{"formula": "ordered In0.75Ga0.25Se0.5S0.5", "sg": "P3m1", "case": "+1.5% equibiaxial strain in (0001)", "xc": "LDA", "remark": "doubtful: the gap is so narrow that the bands may be inverted", "hole mass (harmonic mean over directions) [m_e]": 0.273}
{"formula": "Cu2InGaO4", "sg": "Pnnm", "case": "-1% biaxial strain in the (100) plane", "xc": "PBE", "remark": "doubtful", "hole mass (harmonic mean over directions) [m_e]": 2.856}
{"formula": "CeOS", "sg": "F-43m", "xc": "AM05", "hole mass (harmonic mean over directions) [m_e]": 1.198}
{"formula": "TiO2", "sg": "P3221", "case": "+1.5% biaxial strain in the (0001) plane", "xc": "AM05", "remark": "doubtful", "hole mass (harmonic mean over directions) [m_e]": 1.552, "measured": "unstrained TiO2 (anatase, I41/amd): hole mass 0.8 m_e"}
{"formula": "ordered Tl3Si0.5Ge0.5F7", "sg": "Cmmm", "case": "biaxially strained by +2.4% in the (100) plane, cell otherwise fixed", "xc": "r2SCAN", "remark": "doubtful", "hole mass (harmonic mean over directions) [m_e]": 1.234}
{"formula": "indium scandium oxide (InScO3)", "sg": "C2/m", "case": "constrained to the InGaO3 lattice", "xc": "rSCAN", "hole mass (harmonic mean over directions) [m_e]": 2.224}
{"formula": "Pb2TiSnO6", "sg": "P4/mmm", "xc": "LDA", "hole mass (harmonic mean over directions) [m_e]": 0.468}
{"formula": "lead zirconium tin oxide (Pb3ZrSn2O9)", "sg": "Pmm2", "case": "-0.5% equibiaxial strain in (001)", "xc": "r2SCAN", "hole mass (harmonic mean over directions) [m_e]": 0.756, "energy relative to the unstrained cell [meV/atom]": 0.573, "mean in-plane stress, positive in tension [GPa]": -1.310}
{"formula": "niobium iron antimonide (NbFeSb)", "sg": "F-43m", "xc": "MS2", "hole mass (harmonic mean over directions) [m_e]": 0.926}
{"formula": "Y2TaNbO8", "sg": "C2", "case": "+2.4% biaxial strain in the (010) plane", "xc": "PBE", "remark": "doubtful", "hole mass (harmonic mean over directions) [m_e]": 1.732}
{"formula": "sodium bismuth telluride (NaBiTe2)", "sg": "I41/amd", "xc": "PBE", "remark": "doubtful", "hole mass (harmonic mean over directions) [m_e]": 0.707}
{"formula": "rutile NiF2", "case": "+0.8% equibiaxial strain in (001)", "xc": "r2SCAN", "hole mass (harmonic mean over directions) [m_e]": 6.247, "largest spin moment on one atom [μB]": 1.707, "energy relative to the unstrained cell [meV/atom]": 0.795, "mean in-plane stress, positive in tension [GPa]": 1.434, "measured": "unstrained NiF2 (rutile, P42/mnm): ordered moment 2 μB (for Ni)"}